{"compound": "Sr3Zn6Ga3PbGe2", "space_group": "Fmm2", "method": "PET-OMAD-S (machine-learned potential)", "isotropic shear modulus μ (Hill approximation) [GPa]": 30.51, "isotropic Young's modulus in the Voigt–Reuss–Hill (VRH) scheme [GPa]": 77.20, "max. Γ phonon freq. (computed cell) [cm^-1]": 222.6, "E_mix (ref. SrZn2GaGe and SrZn2GaPb, both I4mm) [meV atom⁻¹]": 0.496, "Hill-averaged Poisson ratio": 0.265, "polycrystalline longitudinal sound velocity [km s⁻¹]": 3.816}
{"compound": "MgCd3S2Te2", "space_group": "Cm", "method": "r2SCAN meta-GGA", "isotropic shear modulus μ (Hill approximation) [GPa]": 16.01, "isotropic Young's modulus in the Voigt–Reuss–Hill (VRH) scheme [GPa]": 43.26, "Hill-averaged Poisson ratio": 0.351, "polycrystalline longitudinal sound velocity [km s⁻¹]": 3.799, "polycrystalline transverse sound velocity [km s⁻¹]": 1.819, "Debye temperature derived from elastic moduli [K]": 197.7}
{"compound": "Sn5GeSe12", "space_group": "C2", "method": "PET-OMat-S+D3(BJ) (machine-learned potential)", "isotropic shear modulus μ (Hill approximation) [GPa]": 8.07, "isotropic Young's modulus in the Voigt–Reuss–Hill (VRH) scheme [GPa]": 20.56, "max. Γ phonon freq. (computed cell) [cm^-1]": 280.2, "E_mix (ref. GeSe2 and SnSe2, both Fdd2) [meV atom⁻¹]": 4.301, "Hill-averaged Poisson ratio": 0.273, "polycrystalline longitudinal sound velocity [km s⁻¹]": 2.398}
{"compound": "Ag3Al2GaS6", "space_group": "P31m", "method": "r2SCAN meta-GGA", "isotropic shear modulus μ (Hill approximation) [GPa]": 31.18, "isotropic Young's modulus in the Voigt–Reuss–Hill (VRH) scheme [GPa]": 82.78, "E_mix (ref. AgAlS2 and AgGaS2, both P3m1) [meV atom⁻¹]": 1.703, "Hill-averaged Poisson ratio": 0.327, "polycrystalline longitudinal sound velocity [km s⁻¹]": 5.037, "polycrystalline transverse sound velocity [km s⁻¹]": 2.552}
{"compound": "Ni5Ag3", "space_group": "Fmmm", "method": "EAM (force field)", "isotropic shear modulus μ (Hill approximation) [GPa]": 30.05, "isotropic Young's modulus in the Voigt–Reuss–Hill (VRH) scheme [GPa]": 83.28, "max. Γ phonon freq. (computed cell) [cm^-1]": 242.4, "Hill-averaged Poisson ratio": 0.386, "polycrystalline longitudinal sound velocity [km s⁻¹]": 4.170, "polycrystalline transverse sound velocity [km s⁻¹]": 1.799}
{"compound": "MgHgZn2S4", "space_group": "Cm", "method": "SevenNet-l3i5 (machine-learned potential)", "isotropic shear modulus μ (Hill approximation) [GPa]": 20.97, "isotropic Young's modulus in the Voigt–Reuss–Hill (VRH) scheme [GPa]": 56.17, "max. Γ phonon freq. (computed cell) [cm^-1]": 344.4, "Hill-averaged Poisson ratio": 0.340, "polycrystalline longitudinal sound velocity [km s⁻¹]": 4.402, "polycrystalline transverse sound velocity [km s⁻¹]": 2.169}
{"compound": "Cs2AgBiCl6", "space_group": "I4/m", "method": "PET-OMAD-S (machine-learned potential)", "isotropic shear modulus μ (Hill approximation) [GPa]": 6.88, "isotropic Young's modulus in the Voigt–Reuss–Hill (VRH) scheme [GPa]": 19.08, "C11 [GPa]": 37.24, "C12 [GPa]": 20.93, "C13 [GPa]": 23.36, "C33 [GPa]": 43.46}
{"compound": "Rb2Be8AsP5", "space_group": "P2/m", "method": "PET-MAD-S 1.6 (machine-learned potential)", "isotropic shear modulus μ (Hill approximation) [GPa]": 52.17, "isotropic Young's modulus in the Voigt–Reuss–Hill (VRH) scheme [GPa]": 123.7, "max. Γ phonon freq. (computed cell) [cm^-1]": 664.5, "E_mix (ref. RbBe4P3 and RbBe4As3, both R-3m) [meV atom⁻¹]": 4.595, "Hill-averaged Poisson ratio": 0.186, "polycrystalline longitudinal sound velocity [km s⁻¹]": 6.738}
{"compound": "Al3N2As", "space_group": "Cmc21", "method": "GGA-PBEsol", "isotropic shear modulus μ (Hill approximation) [GPa]": 73.64, "isotropic Young's modulus in the Voigt–Reuss–Hill (VRH) scheme [GPa]": 188.7, "max. Γ phonon freq. (computed cell) [cm^-1]": 674.5, "Hill-averaged Poisson ratio": 0.281, "polycrystalline longitudinal sound velocity [km s⁻¹]": 7.996, "polycrystalline transverse sound velocity [km s⁻¹]": 4.410}
{"compound": "Pd3NiSb8", "space_group": "R-3", "method": "SevenNet-0 (machine-learned potential)", "isotropic shear modulus μ (Hill approximation) [GPa]": 11.53, "isotropic Young's modulus in the Voigt–Reuss–Hill (VRH) scheme [GPa]": 33.14, "C11 [GPa]": 104.3, "C12 [GPa]": 81.12, "C13 [GPa]": 78.77, "C33 [GPa]": 101.9}
{"compound": "Cr2Ta2C3", "space_group": "C2/m", "method": "PET-OMat-S (machine-learned potential)", "isotropic shear modulus μ (Hill approximation) [GPa]": 148.4, "isotropic Young's modulus in the Voigt–Reuss–Hill (VRH) scheme [GPa]": 366.9, "Hill-averaged Poisson ratio": 0.236, "polycrystalline longitudinal sound velocity [km s⁻¹]": 6.292, "polycrystalline transverse sound velocity [km s⁻¹]": 3.698, "Debye temperature derived from elastic moduli [K]": 549.1}
{"compound": "Ca8Mg2Rh", "space_group": "C2/m", "method": "PET-MAD-S 1.6 (machine-learned potential)", "isotropic shear modulus μ (Hill approximation) [GPa]": 11.71, "isotropic Young's modulus in the Voigt–Reuss–Hill (VRH) scheme [GPa]": 30.34, "Hill-averaged Poisson ratio": 0.296, "polycrystalline longitudinal sound velocity [km s⁻¹]": 4.369, "polycrystalline transverse sound velocity [km s⁻¹]": 2.353, "Debye temperature derived from elastic moduli [K]": 242.1}
{"compound": "CdHgZn2S4", "space_group": "I-4", "method": "r2SCAN meta-GGA", "isotropic shear modulus μ (Hill approximation) [GPa]": 24.50, "isotropic Young's modulus in the Voigt–Reuss–Hill (VRH) scheme [GPa]": 65.73, "max. Γ phonon freq. (computed cell) [cm^-1]": 318.1, "E_mix (ref. HgZnS2 and CdZnS2, both I-42d) [meV atom⁻¹]": -0.110, "Hill-averaged Poisson ratio": 0.341, "polycrystalline longitudinal sound velocity [km s⁻¹]": 4.376}
{"compound": "Cd2Hg8SeS3Te6", "space_group": "Pm", "method": "PET-MAD-S 1.6 (machine-learned potential)", "isotropic shear modulus μ (Hill approximation) [GPa]": 12.76, "isotropic Young's modulus in the Voigt–Reuss–Hill (VRH) scheme [GPa]": 34.72, "max. Γ phonon freq. (computed cell) [cm^-1]": 254.6, "E_mix (ref. CdHg4Se2Te3 and CdHg4S2Te3, both R3m) [meV atom⁻¹]": -0.114, "Hill-averaged Poisson ratio": 0.360, "polycrystalline longitudinal sound velocity [km s⁻¹]": 2.848}
{"compound": "CoNi5Ga2", "space_group": "I4/mmm", "method": "SevenNet-l3i5 (machine-learned potential)", "isotropic shear modulus μ (Hill approximation) [GPa]": 68.57, "isotropic Young's modulus in the Voigt–Reuss–Hill (VRH) scheme [GPa]": 183.6, "max. Γ phonon freq. (computed cell) [cm^-1]": 286.3, "E_mix (ref. Co3Ga and Ni3Ga, both Pm-3m) [meV atom⁻¹]": 0.476, "Hill-averaged Poisson ratio": 0.339, "polycrystalline longitudinal sound velocity [km s⁻¹]": 5.622}
{"compound": "Na2CdBr2Cl2", "space_group": "Cmmm", "method": "GGA-PBEsol", "isotropic shear modulus μ (Hill approximation) [GPa]": 9.98, "isotropic Young's modulus in the Voigt–Reuss–Hill (VRH) scheme [GPa]": 25.25, "max. Γ phonon freq. (computed cell) [cm^-1]": 205.6, "E_mix (ref. Na2CdBr4 and Na2CdCl4, both Cmmm) [meV atom⁻¹]": -7.901, "Hill-averaged Poisson ratio": 0.265, "polycrystalline longitudinal sound velocity [km s⁻¹]": 2.980}
{"compound": "LuSbI6", "space_group": "C2", "method": "MACE-MPA-0+D3(BJ) (machine-learned potential)", "isotropic shear modulus μ (Hill approximation) [GPa]": 6.97, "isotropic Young's modulus in the Voigt–Reuss–Hill (VRH) scheme [GPa]": 17.08, "Hill-averaged Poisson ratio": 0.225}
{"compound": "LiZnCdGaSe4", "space_group": "I-4", "method": "r2SCAN meta-GGA", "isotropic shear modulus μ (Hill approximation) [GPa]": 20.72, "isotropic Young's modulus in the Voigt–Reuss–Hill (VRH) scheme [GPa]": 54.40, "max. Γ phonon freq. (computed cell) [cm^-1]": 333.7, "E_mix (ref. LiZn2GaSe4 and LiCd2GaSe4, both I-42m) [meV atom⁻¹]": -0.772, "Hill-averaged Poisson ratio": 0.313, "polycrystalline longitudinal sound velocity [km s⁻¹]": 3.965}
{"compound": "FrAuSe", "space_group": "Cmcm", "method": "PET-MAD-S 1.6 (machine-learned potential)", "remark": "doubtful: it relaxed to a cell whose proportions differ from the given one's by over 8%", "isotropic shear modulus μ (Hill approximation) [GPa]": 8.33, "isotropic Young's modulus in the Voigt–Reuss–Hill (VRH) scheme [GPa]": 20.23, "Hill-averaged Poisson ratio": 0.215}
{"compound": "Ca3Cu3AsPSb", "space_group": "P-62c", "method": "PET-OMAD-S (machine-learned potential)", "isotropic shear modulus μ (Hill approximation) [GPa]": 48.15, "isotropic Young's modulus in the Voigt–Reuss–Hill (VRH) scheme [GPa]": 118.2, "max. Γ phonon freq. (computed cell) [cm^-1]": 312.4, "E_mix (ref. Ca3Cu3As2Sb and Ca3Cu3P2Sb, both P-62m) [meV atom⁻¹]": 0.400, "Hill-averaged Poisson ratio": 0.227, "polycrystalline longitudinal sound velocity [km s⁻¹]": 5.057}
{"compound": "Ca2SiSe4", "space_group": "Cmmm", "method": "GGA-PBEsol", "isotropic shear modulus μ (Hill approximation) [GPa]": 26.08, "isotropic Young's modulus in the Voigt–Reuss–Hill (VRH) scheme [GPa]": 65.07, "Hill-averaged Poisson ratio": 0.247, "polycrystalline longitudinal sound velocity [km s⁻¹]": 4.529, "polycrystalline transverse sound velocity [km s⁻¹]": 2.624, "Debye temperature derived from elastic moduli [K]": 290.6}
{"compound": "RuOs2P12", "space_group": "P-1", "method": "PET-OMAD-S (machine-learned potential)", "isotropic shear modulus μ (Hill approximation) [GPa]": 97.42, "isotropic Young's modulus in the Voigt–Reuss–Hill (VRH) scheme [GPa]": 242.2, "max. Γ phonon freq. (computed cell) [cm^-1]": 522.8, "E_mix (ref. OsP4 and RuP4, both P-1) [meV atom⁻¹]": 0.167, "Hill-averaged Poisson ratio": 0.243, "polycrystalline longitudinal sound velocity [km s⁻¹]": 6.840}
{"compound": "Cs2IrClBr5", "space_group": "I4mm", "method": "MACE-MPA-0 (machine-learned potential)", "isotropic shear modulus μ (Hill approximation) [GPa]": 5.32, "isotropic Young's modulus in the Voigt–Reuss–Hill (VRH) scheme [GPa]": 13.64, "C11 [GPa]": 17.05, "C12 [GPa]": 6.53, "C13 [GPa]": 7.51, "C33 [GPa]": 16.21}
{"compound": "Ba8Au2P", "space_group": "C2/m", "method": "MACE-MPA-0 (machine-learned potential)", "isotropic shear modulus μ (Hill approximation) [GPa]": 8.04, "isotropic Young's modulus in the Voigt–Reuss–Hill (VRH) scheme [GPa]": 20.94, "Hill-averaged Poisson ratio": 0.301, "polycrystalline longitudinal sound velocity [km s⁻¹]": 2.478, "polycrystalline transverse sound velocity [km s⁻¹]": 1.321, "Debye temperature derived from elastic moduli [K]": 119.4}